formula; symmetry; case; theory; calculated band-gap energy [eV]; measured
GaNiMnNb; F-43m; -; HSE06; 0.0; -
Ti2NbGe2; P4/mbm; (100) surface, 13.6 Å film; HSE06; 0.0; -
Ga3NiBa; I4mm; (1 0 0) surface plane, slab thickness = 4.4 Å; HSE06; 0.0; -
BiMgRb; P4/nmm; (1 0 0) surface plane, slab thickness = 7.4 Å; WC; 0.4; -
LaY2In; I-4m2; (100) surface, 9.5 Å film; HSE06; 0.0; -
YLa5C3Se3; Cm; -; LDA; 0.2; -
ordered Ba3Sn0.5Ge0.5O; Fm-3m; -; AM05; 0.0; -
boron subphosphide; R-3m; -; r²SCAN; 2.7; band gap = 3.3 eV (boron carbide type, 300 K, indirect, E perpendicular to c, optical absorption)
Nb2HfN; P4/nmm; (1 0 0) surface plane, slab thickness = 8.1 Å; HSE06; 0.0; -
diiron carbide; Pbcm; -; GGA-PBEsol; 0.0; -
SnPbMgSe3; P3m1; (11-20) surface plane, slab thickness = 4.1 Å; GGA-PBEsol; 1.9; -
TiCrCN; P4mm; (1 1 0) surface plane, slab thickness = 10.4 Å; HSEsol; 0.0; -
ordered Hf1.5Zr1.5CP; Cm; -; GGA-PBEsol; 0.0; -
AgAl; P4/nmm; (100) surface, 4.3 Å film; HSE06; 0.0; -
NaSO4; P-1; (0 0 1) surface plane, slab thickness = 5.8 Å; HISS; 7.9; -
ordered Hg0.5Zn0.5S; Pmc2_1; (0 1 0) surface plane, slab thickness = 6.9 Å; GW (G₀W₀@PBE); 2.8; -
Al4N2PAs; P3m1; (11-20) surface plane, slab thickness = 8.8 Å; GGA-PBEsol; 1.0; -
CoRu4; -; slab model of the (0001) surface, ≈11-Å-thick layer, film plane {111} in the underlying cubic frame, outermost Ru exchanged for Ir; LDA; 0.0; -
Sr4In2Ga; -; (10-11) film, about 14 Å thick (on the ordered crystal's own axes), with Ba for the outermost Sr; r²SCAN; 0.0; -
Ba2CaGa2P4; C2/m; -; SCAN0; 1.7; -
Ta2Mo2CN; P-3m1; -; HSE03+SOC; 0.0; -
SnTiZr; -; slab model of the (001) surface, ~8 Å thick, indexed on the ordered crystal's axes; HSE06; 0.0; -
RhPt2Bi4; C2/m; (001) surface, 12.1 Å film; HSE06; 0.0; -
In3RhCa3Ge2; -; slab model of the (10-10) surface, approximately 13 Å thick, indexed in the ordered unit cell, with Sr on the outermost Ca sites; HSE06; 0.0; -